Computed values

crystal & symmetry & case & theory & remark & result \\
\hline
Mo3WSe8 & No. 44 & - & r2SCAN+rVV10 & - & computed direct band gap 1.283 eV \\
Sc2Ge2Te5 & No. 164 & (11-20) biaxial strain, ε = +0.5% & hybrid DFT (HSE06) & - & computed direct band gap 1.121 eV \\
HfSi5C6 & No. 156 & - & PET-MAD-S 1.6 (machine-learned potential) & - & elastic stiffness c11 421.1 GPa; elastic stiffness c12 107.2 GPa; elastic stiffness c13 72.53 GPa; elastic stiffness c33 476.7 GPa; elastic stiffness c44 -57.50 GPa \\
CaOsO2Se & P4/mmm & at 9 GPa & DFT-LDA & - & mean atomic volume 14.5 Å^3/atom \\
Mn2PtNi5 & No. 123 & -3% uniaxial deformation along [100] & DFT (PBEsol) & - & c 7.194 angstrom; crystal density 10.91 g/cm3; ⟨dNN⟩ 2.469 angstrom; minimum first-shell coordination distance d_min of Pt 2.517 angstrom; maximum first-shell Pt–neighbour separation r_max 2.602 angstrom; average transverse strain 1.177 % \\
Ta3VB4 & Pm & - & PET-OMat-S (machine-learned potential) & - & Voigt–Reuss–Hill shear modulus 210.2 GPa; modulus of elasticity (Hill average) 503.2 GPa; ν_VRH 0.197; polycrystalline longitudinal elastic wave velocity vl 6.770 km/s; polycrystalline transverse sound velocity 4.158 km/s; θD^el 616.6 K \\
Na4Ag2Fe3O6 & C2/c & - & PBE+U & - & formation energy per atom -1.22 eV per atom \\
ScGaAl2O6 & R3 & R3 order with 38% unlike pairs & DFT (PBEsol) & - & crystal density 4.605 g/cm3; ⟨dNN⟩ 1.897 angstrom; cell parameter a 4.968 angstrom; c 26.78 angstrom \\
PrPtGa3 & I-4m2 & - & SevenNet-l3i5 (machine-learned potential) & - & formation energy per atom -0.73 eV per atom \\
InGaAsSb & No. 160 & - & PET-OMat-S (machine-learned potential) & - & frequency of the lowest Γ-point optical mode (negative values denote imaginary frequencies) 40.19 1/cm \\
Sc4InAlN6 & No. 8 & +5.4% [100]/[010] shear strain & PET-OMAD-S (machine-learned potential) & - & elastic strain energy 10.89 meV per atom; τ_shear 5.958 GPa \\
LaGaSc2O6 & No. 146 & - & DFT (PBE) & - & frequency of the lowest Γ-point optical mode (negative values denote imaginary frequencies) 112.2 1/cm \\
Sr2SbNbO6 & No. 25 & - & optB86b-vdW & - & N(E) within ~0.2 eV of EF 0.289 states/eV per atom \\
NiFeSe2 & No. 115 & - & r2SCAN+rVV10 & not the ground state & total magnetic moment per atom 0.85 Bohr magnetons per atom \\
Sc3AlN4 & C2/m & - & DFT (PBE) & - & mean atomic volume 10.8 Å^3/atom \\
W3MoS8 & No. 187 & - & GFN1-xTB (tight binding) & doubtful: it relaxed to a cell whose proportions differ from the given one's by over 8% & effective mass of electrons 0.89 m0 \\